First-principles data

Al1 Ga4 In3 P8 (#6), point defect Ga_{In}× (site 2 of 3), 32-site supercell
functional: HSE03
computed max. energy gap near E_F: 1.693 eV
computed energy separation between the highest filled and lowest empty states: 1.693 eV

GaAl3As2SbP (Pm)
functional: SevenNet-0 (machine-learned potential)
polycrystalline P-wave velocity: 5.091 km/s
isotropic aggregate V_S: 2.650 km/s
Debye temperature from elastic constants: 305.7 K